Computed values

DFT (PBEsol) predicts that AlB2N2P (No. 44) has a volume of 13.1 Å³ per atom. DFT (PBE) gives InAl3C3 (P-6m2) (on the lattice of InGa3C3) a density of states within about 0.2 eV of the Fermi level of 0.301 states/eV per atom. r2SCAN meta-GGA gives dhcp Au (remark: without LO-TO splitting) a highest zone-center phonon frequency of 135 cm⁻¹. LDA+U gives PbBi2TiO6 (R3) (+2% biaxial strain in the (0001) plane, other dimensions held) (remark: doubtful) a mean electron effective mass of 0.80 electron masses. MACE-MPA-0 (machine-learned potential) predicts that FeCoCuPb (No. 216) has an elastic constant C11 of 106.8 GPa, an elastic constant C12 of 128.3 GPa and an elastic constant C44 of 19.72 GPa. DFT (PBE) gives NiHfO3 (No. 148) ((10-10)-layered antiferromagnetic order) a volume of 11.4 Å³ per atom. DFT (PBEsol) gives BiSbTe (No. 156) a volume of 32.2 Å³ per atom. r2SCAN meta-GGA gives SnGeC (No. 44) a density of 6.472 g/cm³, a mean distance to the nearest neighbour of 2.162 Å, a lattice constant a of 3.273 Å, a lattice constant b of 12.21 Å, a lattice constant c of 5.224 Å and a mean distance from the C site to its 4 nearest neighbours of 2.089 Å. DFT (PBEsol) gives ordered VGe0.5Si1.5 (No. 5) a density of states within about 0.2 eV of the Fermi level of 0.546 states/eV per atom. DFT (PBEsol) gives Cu4In3ScO8 (No. 12) a calculated band gap of 0.72 eV. HSE06@PBE gives ordered Ga0.5Al0.5N (No. 156) (P3m1 site ordering, fraction of unlike pairs = 17%) a calculated band gap of 3.92 eV. PBE+U gives LiCuMnF6 (No. 102) a volume of 11.4 Å³ per atom. DFT (PBE) predicts that 2H delafossite CuGaO2 has a lattice constant a of 3.022 Å, a lattice constant c of 11.57 Å, a density of 6.001 g/cm³, a mean distance to the nearest neighbour of 1.910 Å, a shortest distance from Ga to its first shell of neighbours of 2.020 Å and a longest distance from Ga to its first shell of neighbours of 2.020 Å. Experimentally, CuGaO2 (R-3m) has a density of 6.034 g/cm³ (X-ray). PET-OMAD-S (machine-learned potential) predicts that In2YAlN4 (Pm) has a bulk modulus of 137 GPa. SevenNet-0 (machine-learned potential) predicts that LiAgF2 (C2/m) has a formation energy of -1.94 eV per atom. PET-MAD-S 1.6 (machine-learned potential) predicts that Al2NP (No. 26) has a volume of 14.8 Å³ per atom.